DFT results

oxygen vacancy with incorporated nitrogen near the interface between amorphous Al2O3 and the amorphous In3GaZn2O8 beneath it, z = 0.4 Å into amorphous Al2O3, with z = 0 at interface 2 | HISS (remark: one site in one model; shallow levels aren't counted; includes a wider rearrangement of the stack) | most stable defect charge state with the Fermi energy at the amorphous In3GaZn2O8 valence-band edge 4 e | stable charge state with the Fermi level at the conduction band minimum of a-In3GaZn2O8 -1 e